- polar orthorhombic hafnium(IV) oxide (Pca21), (F_{O} + La_{Hf}) complex, net charge +1, electron spin 1/2, host O site with 3 bonds to Hf averaging 2.10 Å, symmetry close to C1: r2SCAN on HSE06 geometries (remark: a lower, rearranged state exists; the electron may be partly the host's own) summed spin population Σρ(F) 0.00 electrons, summed spin population Σρ(Hf) -0.02 electrons, summed spin population Σρ(La) 0.03 electrons, summed spin population Σρ(O) 0.99 electrons
- ordered Hf0.5Zr0.5O2 (Pc), (F_{O} + Ga_{Hf}) complex, polar orthorhombic phase, alternating Hf/Zr (001) layers, charge state -1, S = 1/2, O site coordinated by 2 Hf and 1 Zr (average distance 2.11 Å), approximately C1 symmetry: PBEsol on HSE06 geometries (remark: this charge is never the stable one) summed spin population Σρ(F) 0.04 electrons, summed spin population Σρ(Ga) 0.44 electrons, summed spin population Σρ(Hf) 0.04 electrons, summed spin population Σρ(O) 0.38 electrons, summed spin population Σρ(Zr) 0.11 electrons